DFT results

Formula	Space group	System	Theory	Remark	Result
Au3Hg	Pm-3m	(211) surface	PBEsol	-	specific surface energy 0.82 J/m²
In6MoO12	R-3	(0001) surface	r2SCAN	-	IP 7.13 eV
orthorhombic Gd₂YH₃O₃	Imm2	temperature: 300	r2SCAN	without scattering by spins	largest eigenvalue of κ_lat (r2SCAN, phonon BTE, T = 300 K) 22.20 W/m-K; direction-averaged phonon thermal conductivity of the isotopically pure crystal at 300 K from the Boltzmann transport equation with r2SCAN 21.07 W/m-K; BTE-calculated LTC along the a axis at 300 K using r2SCAN 22.20 W/m-K; κL along b at 300 K (r2SCAN, phonon BTE) 18.35 W/m-K; lattice thermal conductivity κL in the c direction at 300 K from the phonon BTE with the r2SCAN functional 21.83 W/m-K
KLuW2O8	P-3m1	-	r2SCAN	-	calculated smallest valence-to-conduction band separation at the same k-point 5.16 eV
trigonal LaTiSbO₆	P312	temperature: 300	Boltzmann equation in PET-MAD, on a structure that the potential relaxed and DFT didn't	-	direction-averaged lattice thermal conductivity at 300 K from the phonon BTE with a machine-learning interatomic potential 5.44 W/m-K; lattice thermal conductivity along the most conductive direction at 300 K from the Boltzmann transport equation with a machine-learned potential 5.75 W/m-K; lowest directional lattice thermal conductivity at 300 K from the Boltzmann transport equation with a machine-learning interatomic potential 4.81 W/m-K; κph anisotropy ratio (max/min, 300 K, MLFF + BTE) 1.20; average isotopically pure lattice thermal conductivity at 300 K (BTE, machine-learning potential) 5.45 W/m-K; avg. phonon linewidth/frequency (300 K, BTE, ML potential) 1.97 %
hexagonal Ca₃Mg₆Ge₂Si₃(10-11) slab	P6₃/m	-	r2SCAN	-	specific surface energy 0.98 J/m²
MgZn2BeS4	I-42m	-	r2SCANh	-	total magnetic moment per atom 0.00 Bohr magnetons per atom
Al2B3	R-3m	-	LDA	-	bulk elastic modulus 173 GPa
SnBi3Sb6	R-3m	-	r2SCAN+rVV10	-	volume per atom 32.8 Å^3/atom
cubic Mg₂CoH₆	Fm-3m	-	r2SCAN	-	smallest principal plasma frequency ħω_p 3.32 eV; ratio of the two largest principal plasma energies (smaller/larger) 1; solar absorptance of a flat surface 58 %; daylight transmittance at a film thickness of 200 nm 8 %; plasmonic figure of merit −ε′/ε″ at 555 nm 0.00; R(555 nm) 9 %
MgMoO4	I4132	element: O	r2SCAN-L	-	derivative of the average ¹⁷O chemical shielding with respect to volume strain -0.50 ppm per %; largest ¹⁷O CSA span 432 ppm
Pt3InGa2	P6/mmm	-	PBEsol	-	total magnetic moment per atom 0.00 Bohr magnetons per atom
orthorhombic Mo₂IrB₂	Pnnm	-	r2SCAN	-	bulk elastic modulus 326 GPa
tetragonal Zr₅Zn₄	I4/mmm	-	r2SCAN	-	volume per atom 19.0 Å^3/atom
triclinic Mn₇CoBi₄Sb₄	P-1	-	r2SCAN	-	max. atomic moment 4.03 Bohr magnetons; spontaneous magnetization 0.91 T; spin polarization ratio at the Fermi energy (absolute value) 27 %; energy of the lowest non-ferromagnetic order relative to the ferromagnetic state 62.5 meV per magnetic atom
AlBP2	I-42d	carriers: electrons	full matrix elements in PBEsol, on HSE06's bands	-	electron mobility calculated with full electron–phonon matrix elements 990 cm²/(V s)